Computed values

[HSE06 on r2SCAN+rVV10 geometries] CuInP2S6-type monolayer of CuGaP2S6 in its polar form, the polar form is taken with its dipole pointing up, in an applied vertical field D/ε0, positive upward, atoms held fixed (remark: not checked against measurements): calculated band gap at -2 V/nm = 2.632 eV, calculated band gap at 0 V/nm = 2.655 eV, calculated band gap at 2 V/nm = 2.663 eV